Computed values

Within HISS, a Ge vacancy near the interface of SiO2 on Si0.75Ge0.25(001) strained to Si (2.1 Å into the Si0.75Ge0.25 from interface 1, at a site bonded to 1 Ge + 3 Si) (remark: one site in one model; one charge is only metastable; the defect moves or rebonds away from this site; includes a wider rearrangement of the stack; its rebonding leaves an atom further out short of a bond; not converged with the cell's size; the same calculation in HSE06 missed its lab check) is found to have a +2/+1 trap level above the Si0.75Ge0.25 valence band edge of -0.38 eV.